## adsorbate-free Si(001)-(2x1), band of the Si-H stretch of SiH bonded to three Si (one mode per cell) at the reacting site after the step BH3(g) → BH2* + H* (at neighbouring atoms of two dimers in one row (bare Si and bare Ge)), 2.4 nm² cell
r2SCAN+rVV10 results
remark: not checked against measurements; this method's intensities are noisy on Si and Ge, and weak ones by twofold or more; the product may have lower forms
infrared intensity (per cell, field normal to the surface): 10 km/mol

## amorphous SiO2 slab bearing 4.1 OH per square nanometer of surface, band of the bend of OH bonded to Si (mixed with the Si-O stretch of OH bonded to Si; motion of the slab's own bonds; the lower in wavenumber of 2 such; one mode per cell) at the reacting site before the step O-H* + SiMe3Cl → O-SiMe2Cl* + CH4, 1.5 nm² cell
DFT (PBEsol) results
remark: not checked against measurements; one small patch, and a learned potential made the glass; less sure, as it couples to atoms that were held; rough, from few k-points
infrared intensity (per cell, summed over both in-plane directions): 380 km/mol

## H-covered 3C-SiC(001)-2×1, band of the bend of SiH bonded to two C and Si (the lower in wavenumber of 2 such; one mode per cell) at the reacting site before the step CH3(g) + H* → CH4(g) (at a surface Si atom), 1.5 nm² cell
DFT (PBEsol) results
remark: not checked against measurements; less sure, as it couples to atoms that were held; rough, from few k-points
infrared intensity (per cell, summed over both in-plane directions): 400 km/mol

## AlN(10-10) fully covered with Al–NH2 and N–H groups (one adsorbate per top-layer Al or N), band of the wag of NH2 bonded to Al and Mo (mixed with the twist of NH2 bonded to Al and Mo; one mode per cell) at the reacting site after the step N-H* + MoO2Cl2 → N-MoO2Cl* + HCl, 0.9 nm² cell
rev-vdW-DF2 results
remark: not checked against measurements; the product may have lower forms
infrared intensity (per cell, field normal to the surface): 2.0 km/mol

## Si0.25Ge0.75(001)(2×1) with chemisorbed H on all spectator sites, band of the umbrella of SiH3 bonded to Si (2 modes per cell) at the reacting site after the step Si2H6(g) → SiH3* + SiH3* (at the two atoms of one dimer (bare Si and bare Si)), 2.5 nm² cell
r2SCAN+rVV10 results
remark: not checked against measurements; this method's intensities are noisy on Si and Ge, and weak ones by twofold or more; the product may have lower forms
infrared intensity (per cell, field normal to the surface): 210 km/mol

## clean Cu(111) surface, band of the C-C stretch of CH3 bonded to C (mixed with the rock of CH3 bonded to C; skeletal bend at S bonded to C and two Cu; one mode per cell) at the reacting site after the step EtSH → SEt* + H* (EtSH dissociates at a bond to H), 0.9 nm² cell
r2SCAN+rVV10 results
remark: not checked against measurements; the product may have lower forms
infrared intensity (per cell, field normal to the surface): 0.4 km/mol

## hydroxyl-terminated monoclinic HfO2(-111) with 2.3 terminal and 2.3 bridged OH per nm², band of the antisymmetric Mo-C stretch of C bonded to Mo and O (mixed with the skeletal bend at Hf bonded to seven O; the higher in wavenumber of 2 such; 2 modes per cell) at the reacting site after the step Mo(CO)6 → Mo(CO)5* + CO, 1.3 nm² cell
DFT (PBEsol) results
remark: not checked against measurements; the product may have lower forms; rough, from few k-points
infrared intensity (per cell, summed over both in-plane directions): 64 km/mol

## clean Ru(0001) surface, band of the antisymmetric N-H stretch of NH2 bonded to N and Ru (one mode per cell) at the reacting site after the step N2H4 → NHNH2* + H* (N2H4 dissociates at a bond to H), 1.0 nm² cell
DFT (PBEsol) results
remark: not checked against measurements; the product may have lower forms
infrared intensity (per cell, field normal to the surface): 0.0 km/mol

## hydroxylated (0001) surface of α-Al2O3 at a bridging OH coverage of 15.3 nm⁻², band of the bend of OH bonded to two Al and Hf (mixed with the bend of OH bonded to two Al; the highest in wavenumber of 3 such; one mode per cell) at the reacting site after the step O-H* + O-HfCl3* → (O)2HfCl2* + HCl (earlier: HfCl4 binds at O-H and loses Cl as HCl), 1.4 nm² cell
r2SCAN+rVV10 results
remark: not checked against measurements; the product may have lower forms
infrared intensity (per cell, field normal to the surface): 170 km/mol

## Si0.5Ge0.5(100), with OH on each dimer's Si and H on its Ge, on alternate sides of the row, band of the bend of OH bonded to Si (mixed with the motion of the slab's own bonds; Si-O stretch of OH bonded to Si; 3 modes per cell), 1.2 nm² cell
rev-vdW-DF2 results
remark: not checked against measurements; one random arrangement of the alloy
infrared intensity (per cell, field normal to the surface): 30 km/mol

## β-phase Si3N4 (0001) surface with areal densities of 6.0 NH2/nm² and 6.0 NH/nm², band of the wag of SiH2 bonded to I and N (one mode per cell) at the reacting site after the step N-H* + SiH2I2 → N-SiH2I* + HI, 1.5 nm² cell
r2SCAN+rVV10 results
remark: not checked against measurements; the product may have lower forms
infrared intensity (per cell, field normal to the surface): 36 km/mol

## W(110), with half a layer of O in threefold hollows (2×1), band of the symmetric W-O stretch of O bonded to three W (8 modes per cell), 1.1 nm² cell
DFT (PBEsol) results
remark: not checked against measurements
infrared intensity (per cell, field normal to the surface): 33 km/mol